Simulation summary

Co(CO)3(NO) adsorbed on α-quartz SiO2(0001) with 9.7 geminal silanols per nm², coverage 0.70 per nm², intact by rev-vdW-DF2//r2SCAN+rVV10 (remark: the same calculation in r2SCAN+rVV10 missed its lab check) -> adsorption energy (negative if bound) -0.37 eV
Al in place of one Ni atom 5.0 Å below the Ni/Si-terminated NiSi(010) surface, axes b < a < c by r2SCAN+rVV10 on rescaled rev-vdW-DF2 geometries (remark: the same calculation in rev-vdW-DF2 missed its lab check on pure metals) -> reaction energy for substituting Al for Ni, consuming solid Al and forming ferromagnetic solid Ni 2.11 eV